Calculated properties

Within rVV10+SOC, trigonal Ba1 Pb2 Te3 (space group No. 164) is found to have a softest optical mode frequency at q = 0 (negative if unstable) of 25.45 cm-1.
Within DFT (LDA), BaCdS2O8 (space group R-3) is found to have an electron effective mass of 0.61 mₑ.
orthorhombic F1 H3 K2 Mg1 (space group No. 71) (biaxial ε$_∥$ = +2%, (001) plane) was studied in DFT-r2SCAN, where its d$_{max}$ from K to its first coordination shell equals 2.901 Å and its out-of-plane strain ε$_⊥$ for the (001) orientation equals -1.218 %.
Within DFT-HSE06, orthorhombic Cs4 Li2 Na2 Se3 Te1 (space group No. 42) (at a pressure of 1.5 GPa) is found to have a d$_{max}$ from Se to its first coordination shell of 2.841 Å and a relative volume variation of -6.785 %.
Within DFT-HSE06, LuGe2NbO8 (space group I-4) is found to have a mean atomic volume of 10 Å³ per atom.
Within ωB97X, Sr3STe2 (space group P-3m1) (on the lattice of Ba3STe2) is found to have a calculated smallest direct gap of 6.984 eV.
trigonal Ga1 In6 Lu1 N8 (space group No. 156) was studied in DFT-PBEsol, where its ΔE$_f$ equals -0.2 eV per atom.
Within PET-OMat-S (machine-learned potential), monoclinic Al2 Ga3 N4 P1 (space group No. 8) (biaxial ε$_∥$ = -1%, (010) plane) is found to have a mean atomic volume of 13 Å³ per atom.